| Compound | Space group | Case | Theory | Remark | Formation energy from the elements [eV atom⁻¹] | expt. |
|---|---|---|---|---|---|---|
| Pb2Sb2O4ICl | Amm2 | - | HSE06 hybrid DFT | - | -1.19 | - |
| Ge4SeSTe2 | Pm | 1 + 1 superlattice | LAK | doubtful: it includes the strain energy of another functional's geometry | 0.00 | - |
| rock-salt magnesium selenide | Fm-3m, #225 | - | r2SCAN meta-GGA | - | -1.46 | formation enthalpy = -272 kJ/mol (NaCl type (B1), 298 K) |
| triclinic ordered In0.25Al0.5Ga0.25As0.5Sb0.5 | P1, #1 | - | r²SCAN+D3(BJ) | doubtful: it includes the strain energy of another functional's geometry | -0.35 | - |
| cubic perovskite barium zirconate | - | - | r2SCAN meta-GGA | - | -3.65 | formation enthalpy = -1779.5 kJ/mol, or -3.6886 eV/atom (298 K) |
| cubic TiTaRe4 | F-43m, #216 | - | DFT (PBEsol) | - | -0.11 | - |
| Pd2Pt2CoNi | P4mm | 1 + 1 superlattice | OFR2 | doubtful: it includes the strain energy of another functional's geometry | -0.06 | - |
| orthorhombic Ti3Sb | Cmcm, #63 | - | DFT-LDA | doubtful: it includes the strain energy of another functional's geometry | -0.40 | - |
| rhombohedral NbMoS4 | R3m, #160 | superlattice period 1 + 1 | r²SCAN+D3(BJ) | - | -1.16 | - |
| In2Cu5Ir5 | P2/m | 1 + 1 superlattice | MACE-MPA-0 (machine-learned potential) | - | 0.32 | - |
| tetragonal ordered MnAl0.5In0.5 | P4/mmm, #123 | - | r2SCAN meta-GGA | doubtful | -0.09 | - |
| MgCdS2 | I-42d | - | DFT (PBEsol) | - | -1.02 | - |
| monoclinic Ag2ScAlO4 | P2/m, #10 | superlattice period 3 + 3 | DFT (PBEsol) | - | -2.14 | - |
| monoclinic ordered HgSn0.5Ge0.5AsP | C2, #5 | superlattice period 1 + 1 | DFT-LDA | doubtful: it includes the strain energy of another functional's geometry | 0.01 | - |
| HfZrCSi | Pm | - | SevenNet-l3i5 (machine-learned potential) | - | -0.84 | - |
| tetragonal ordered Hf0.5Ti0.5Pd3 | P4/mmm, #123 | superlattice period 1 + 1 | PET-OMat-S (machine-learned potential) | - | -0.76 | - |
| PdZnO2 | R-3m | - | MACE-MPA-0 (machine-learned potential) | - | -0.84 | - |
| tetragonal TiCo3 | I4/mmm, #139 | - | DFT (PBEsol) | - | -0.25 | - |
| trigonal Mg2Y3Zn | P-3m1, #164 | - | SevenNet-l3i5 (machine-learned potential) | - | -0.18 | - |
| tetragonal Mg2YSi2 | I4/mmm, #139 | - | WC | doubtful: it includes the strain energy of another functional's geometry | -0.40 | - |
| V6MoFe | Pm-3 | - | DFT (PBEsol) | - | -0.06 | - |
| BaSrFeRuO6 | F-43m | 1 + 1 superlattice | DFT (PBEsol) | not the ground state; doubtful: a reported test of magnetic order or of stability may not show what is said of it | -1.98 | - |
| orthorhombic Mo2RuPtSi2 | Pmc21, #26 | superlattice period 1 + 1 | DFT (PBEsol) | - | -0.50 | - |
| trigonal TaPtSe3Te | P3m1, #156 | - | optB88-vdW | doubtful: it includes the strain energy of another functional's geometry | -0.43 | - |